CuCd2GaS4 (I-42m, no. 121) (ε_[001] = -1.5%, uniaxial) was studied in DFT (r2SCAN), where its volume equals 21.8 Å³/atom.

FrCrTe2 (R-3m, no. 166) was studied in MS2, where its volume equals 32.6 Å³/atom.

Within DFT-PBEsol, SrCaS2O8 (R-3) (+1.6% uniaxial strain along [0001], other dimensions held) is found to have a hole mass (harmonic mean over directions) of 2.672 m_e, an energy relative to the unstrained cell of 0.304 meV/atom and a uniaxial stress, positive in tension of 1.045 GPa.

Within MACE-MPA-0 (machine-learned potential), ZrRuCuAl (F-43m, no. 216) is found to have a lowest optical phonon at the zone centre (negative if imaginary) of 117.9 cm⁻¹.

Within MS0, NaGaW2O8 (P-3m1, no. 164) is found to have a mean electron mass of 2.34 m_e.

Within PET-OMat-S (machine-learned potential), scheelite-type BaWO4 (I41/a) (-2.25% biaxial strain in the (001) plane) is found to have an energy relative to the unstrained cell of 5.912 meV/atom and a mean in-plane stress, positive in tension of -2.459 GPa.

Cr2PdTe6 (P-31m, no. 162) (under 8 GPa pressure) was studied in hybrid DFT (HSE06), where its net moment equals 0.58 μB/atom.

CdHgS2 (P4/mmm, no. 123) was studied in DFT (LDA), where its elastic constant C13 equals 58.87 GPa, its elastic constant C33 equals 159.1 GPa, its elastic constant C44 equals 29.49 GPa, its Poisson's ratio (Hill average) equals 0.326, its longitudinal speed of sound in a polycrystal equals 4.205 km/s and its transverse speed of sound in a polycrystal equals 2.137 km/s.

NbNi2Al8 (Immm, no. 71) was studied in hybrid DFT (HSE06), where its volume equals 14.8 Å³/atom.

Within DFT-PBEsol, Nb3GeO6 (P6322, no. 182) (at the lattice parameters of Nb3SnO6) is found to have a density of states within about 0.4 eV of the Fermi level of 0.404 states/eV per atom.

Pb4Zn2Se3Te3 (C2/m, no. 12) (under 1.5 GPa pressure) was studied in DFT (r2SCAN), where its longest distance from Pb to its first shell of neighbours equals 3.413 Å and its change in volume equals -5.195 %.

Within EAM (force field), FePt3Ni12 (P4/mmm) (remark: without LO-TO splitting) is found to have a top optical phonon of 304 cm-1.